Q: What does r2SCAN+rVV10 give for Ia-3 AgSbF6(110)/Pm-3m CsPbF3(110)?
A: The work of separation is 0.56 J/m², the shortest distance across is 2.22 Å and the interface dipole is 1.42 eV.

Task: estimate the r2SCAN+rVV10 with HSE06 band edges result for a Co(0001) coating on HfGeO4(001).
Answer: electron barrier 2.33 eV

Task: estimate the r2SCAN+rVV10 with HSE06 band edges result for P6_3/mmc Hf(0001)/P-4m2 HgCdTe2(001) [zincblende (100)] (remark: this method failed a lab check: a barrier's change between two metals on one substrate).
Answer: electron barrier -0.38 eV and hole barrier 0.81 eV

Task: estimate the r2SCAN+rVV10 result for P63/mmc AuSn(10-10) on P-3m1 Ag2F(10-10).
Answer: work of separation 1.54 J/m², shortest distance across 2.14 Å and contact potential -0.58 eV

Task: estimate the HSE06+SOC result for AlAs0.5625P0.4375/In0.0625Al0.5625Ga0.375As0.75P0.25 on GaP0.9375Sb0.0625(001).
Answer: electron barrier from the first layer into the second 0.253 eV, hole barrier from the first layer into the second -0.412 eV, calculated first layer's gap 1.877 eV and calculated second layer's gap 1.717 eV

Task: estimate the r2SCAN+rVV10 with HSE06 band edges result for I4/mmm NbGa3(101)/P2/c ZnWO4(010) (remark: this method failed a lab check: a barrier's change between two metals on one substrate).
Answer: electron barrier 0.28 eV and hole barrier 4.06 eV

Task: estimate the r2SCAN+rVV10 result for P-4m2 HgCdTe2(112) [zincblende (110)]/P-3m1 HfS2(0001).
Answer: work of separation 0.20 J/m², shortest distance across 3.60 Å and interface dipole -0.17 eV

Task: estimate the r2SCAN+rVV10 with HSE06 band edges result for monolayer phosphorene on RhTe2 (remark: this method failed a lab check: a barrier's change between two contacts, against spectra).
Answer: electron barrier 1.086 eV and hole barrier 0.431 eV

Task: estimate the r2SCAN+rVV10 result for Fd-3m PrMg2(110)/Ia-3d Y3Al5O12(110).
Answer: shortest distance across 1.96 Å

Task: estimate the a dielectric-dependent hybrid+SOC result for the KNbO3/Ca0.5Pb0.5ZrO3 heterojunction, (001) orientation, at the in-plane lattice constant of SrZr0.75Sn0.25O3.
Answer: hole barrier from the first layer into the second -0.595 eV, calculated first layer's gap 2.705 eV and calculated second layer's gap 4.353 eV

Task: estimate the r2SCAN meta-GGA result for largely disordered ScTa on amorphous Al2O3 (remark: a learned potential made the glass; this method failed its lab check).
Answer: effective work function 3.643 eV

Q: What does r2SCAN with HSE06 band edges give for Be4B on AlGaN2(10-10) (remark: this method failed its lab check)?
A: The electron barrier is 1.49 eV and the hole barrier is 2.69 eV.

Task: estimate the r2SCAN+rVV10 with HSE06 band edges result for a R-3m LaSb5O12(10-14)/Fm-3m KI(110) stack.
Answer: valence offset (film less substrate) -0.97 eV and conduction offset (film less substrate) -0.97 eV

Q: What does r2SCAN with HSE06 band edges give for NbMnGe on top of AlN(0001) (remark: this method failed its lab check)?
A: The electron barrier is 2.65 eV and the hole barrier is 2.96 eV.

Q: What does r2SCAN meta-GGA give for crystalline Ta3AlN4 on amorphous HfO2 with 2 O/nm² between them (remark: a learned potential made the glass)?
A: The work function of the parted electrode is 5.362 eV and the unrelaxed work of separation is 3.027 J/m².

Q: What does HSE06+SOC give for the MgSSe (Se content 87.5%)/Hg0.4375Zn0.25Mg0.3125S0.6875Te0.3125 heterojunction, (001) orientation, at the in-plane lattice constant of InP?
A: The electron barrier from the first layer into the second is -1.215 eV, the hole barrier from the first layer into the second is -1.162 eV, the calculated first layer's gap is 3.575 eV and the calculated second layer's gap is 1.198 eV.

Task: estimate the r2SCAN+rVV10 result for Fd-3m La2Zr2O7(110) on Im-3m Mo(110) (remark: an idealized interface; this method failed its lab check).
Answer: inverse interface capacitance with relaxed ions 1.1 m²/F and added equivalent oxide thickness with relaxed ions 0.4 Å

Q: What does r2SCAN with HSE06 band edges give for crystalline Au on amorphous HfO2 (remark: a learned potential made the glass; doubtful)?
A: The hole barrier is 2.848 eV.

Q: What does r2SCAN+rVV10 give for Cmc2_1 Si2N2O(100)/MoS2 monolayer (remark: carriers leaked into the film; this method missed its lab check)?
A: The electronic permittivity of the film along the normal is 3.03.

Task: estimate the r2SCAN meta-GGA result for Nb6C5 on top of InP(110).
Answer: interface energy 1.35 J/m²

Q: What does r2SCAN+rVV10 give for monolayer GaSe on RhTe2?
A: The unrelaxed work of separation is 0.257 J/m², the spacing is 3.491 Å, the work function of the contact is 5.196 eV and the change of vacuum level on adding the sheet is -0.409 eV.

Task: estimate the r2SCAN+rVV10 result for P6_3/mmc ZrNi3(0001)/R-3m RbNdSe2(0001) (remark: this method failed a lab check: work of separation).
Answer: work of separation 0.35 J/m²

Q: What does r2SCAN with HSE06 band edges give for PtAl2 on top of AlGaN2(000-1) (remark: this method failed its lab check)?
A: The electron barrier is 2.40 eV and the hole barrier is 1.79 eV.

Task: estimate the r2SCAN with HSE06 band edges result for Pd on top of Cd2SeTe(110) (remark: this method failed a lab check: a barrier's change between two contacts on one III–V crystal; this method failed a lab check: a barrier's change between two nitrides or other such compounds on Si or Ge).
Answer: electron barrier 0.06 eV and hole barrier 1.04 eV